Calculated properties

crystal, case, method, Q_Bader of F (ground state) [e]
p(2×2) asymmetric-dimer reconstruction of clean Si(100), "F atom (bonded to C, and to Si of the surface) of intact adsorbed CH3F, adsorbate coverage of 0.85 per nm²", r²SCAN on r²SCAN+rVV10 geometries, -0.72